DFT results

Formula & Symmetry & System & Method & Result \\
\hline
tetragonal La$_5$NSe$_4$ & I4/m & - & DFT-r2SCAN & density 6.43 g/cm³; energy above competing phases 63 meV/atom; cohesive energy 5.50 eV/atom; states at Fermi level 0.51 per eV per atom \\
hexagonal KB$_4$CN$_3$ & P$\bar{6}$m2 & - & DFT-HSE06 & calculated least direct gap 2.41 eV \\
monoclinic ZnInO(PO$_4$) & C2/c & - & r2SCAN+rVV10 & net moment 0.00 μB per atom \\
tetragonal ScNb$_4$Ge$_3$ & I4/mcm & (001) slab & DFT-r2SCAN & surface energy 1.65 J/m² \\
hexagonal Fe$_6$Si$_2$P & P$\bar{6}$2m & - & DFT-r2SCAN & energy of formation -0.26 eV per atom \\
monoclinic GdV$_3$O$_6$ & C2/m & - & DFT-HSE06 & calculated band gap 2.37 eV \\
Li3Bi3Te2O12 & Ia-3d & - & DFT-PBEsol & bulk modulus 117 GPa \\
hexagonal Li$_4$CaZn & P$\bar{6}$m2 & - & DFT-r2SCAN & energy of formation -0.06 eV per atom \\
orthorhombic MgAl$_2$SiN$_4$ & Pmn2$_1$ & (210) slab & DFT-r2SCAN & surface energy 2.34 J/m² \\
orthorhombic Sr$_2$MgP$_2$ & Cmc2$_1$ & - & LAK & energy of formation -1.18 eV per atom \\
rhombohedral ordered Na$_{0.5}$Li$_{1.5}$Mo$_3$Se$_3$S & R3 & - & DFT-HSE06 & calculated least direct gap 2.14 eV \\
orthorhombic Zn$_3$TaN$_4$ & Pmn2$_1$ & - & DFT-r2SCAN & net moment 0.12 μB per atom \\
hexagonal Ba$_7$Cl$_2$F$_{12}$ & P$\bar{6}$ & (21$\bar{3}$0) slab & DFT-r2SCAN & surface energy 0.55 J/m² \\
monoclinic BaCu$_2$O$_4$ & C2/m & - & DFT-r2SCAN & density 4.96 g/cm³; energy above competing phases 42 meV/atom; cohesive energy 4.43 eV/atom \\
Ti3Au4C2 & R-3m & - & DFT-r2SCAN & volume 14.4 Å³ per atom \\
tetragonal Mg$_5$Pt$_6$Pb & P4/nmm & - & DFT-r2SCAN & energy of formation -0.78 eV per atom \\